| Compound | Case | Functional | Remark | Result |
|---|---|---|---|---|
| 4H-silicon carbide | carbon–silicon divacancy (V_C–V_Si), 4H polytype, charge +1, spin 3/2, on the hexagonal site of C and the hexagonal site of Si, about C3v symmetry, nucleus: C with 3 Si at 1.84 to 1.85 Å, with the most spin, mean of 3 alike | r²SCAN on HSE06 geometries | a state with opposed spins is lower; not HSE06's ground state; in a test radical the isotropic part was over 25% off the all-electron value | A_iso(¹³C) 52.6 MHz; dipolar ¹³C hyperfine coupling constant T (A∥ = a_iso + 2T) 21.6 MHz |
| dissociation of adsorbed AlHI₂ into adsorbed AlHI and I on the Al/Ir-terminated IrAl(110) surface | - | optB88-vdW//rev-vdW-DF2 | this method puts whole depositions too far uphill; a bond is so stretched that an adsorbate may be little more than its pieces | reaction energy E_rxn, non-interacting separate adsorbates -0.34 eV |
| polar o-phase (Pca21) HfO₂ (100) film with 6 layers of metal ions and vacuum on both sides | polar axis: c, supercell: 1×2 (51 Å²), surfaces: bare, defects per supercell: 2 Al_Hf + 1 V_O, dopant position: outermost cation layer | LDA on r²SCAN+rVV10 geometries | not checked against measurements; the doped film is only metastable | solution energy E_sol with respect to α-alumina and monoclinic HfO₂ -0.020 eV per Al; vacuum-level step change ΔΔE_vac (doped minus undoped, dopant side minus opposite side) 0.40 eV |
| initially bare wurtzite ZnO(10-10), after replacing 6.0 O per nm² by 2 Br each | reaction O(surface) + Br2(g) → 2 Br(surface) + 1/2 O2(g), 1.34 nm² cell | HSE06//r²SCAN+rVV10 | not checked against measurements | mean energy change of the reaction on going from zero to this coverage -0.46 eV |
| dried amorphous SiO₂ surface with strained, exposed Si and a free OH density of 1.4 nm⁻² | F atom (bonded to Si of the surface) of reacted WF6 (split into F5W (on O) and F (on Si)), areal coverage of 0.69 per square nanometer | r²SCAN ΔSCF on r²SCAN+rVV10 geometries | not checked against measurements; one small patch, and a learned potential made the glass; the surface is metastable, as it has a lower form; other products may be lower | F 1s core-level shift (CLS) from the line of F bound to W in gas-phase WF₆ -0.75 eV; F 1s initial-state shift vs. W-bound F in WF₆(g) -1.10 eV; core-hole screening part of the F 1s CLS relative to F bonded to W in an isolated WF₆ molecule 0.35 eV |
| amorphous Si₄₂C₁₀O₆₄ cell representing H-free SiOC with 9 at.% C | one triplet O2 molecule, most favorable site in one cell, center to nearest glass atom 3.04 Å before insertion, shortest contact after insertion 3.07 Å for O–O | PBE0-D3(BJ) on r²SCAN+rVV10 geometries | not checked against measurements; the glass is a bond-switching model; the search can miss sites where the gas takes an electron or reacts | E_sol (vs. free gas, < 0 if bound) -0.24 eV |
| Ag adsorbed on free-standing monolayer 1T-SnS₂ | - | dielectric-dependent range-separated hybrid r²SCAN | such values missed their lab check | (0/-1) thermodynamic transition level above the valence band edge 3.04 eV; (0/-1) thermodynamic transition level below the conduction band edge 0.54 eV; charge-state transition energy E(0/-1) on the absolute vacuum scale -4.98 eV |
| the aqueous equilibrium [WO2(OH)2(H2O)2] + C4H6O6 ⇌ [WO(C4H4O6)(OH)2(H2O)] + 2 H2O | ligand, in any protonation state: L-tartrate | ωB97M-V/C-PCM//B3LYP-D4 with no outer waters | not checked against measurements, and ωB97M-V/SMD's mean absolute error on binding constants is 8.1 log units | logarithm of the equilibrium constant (log_10 K) at 25 °C 5.1 |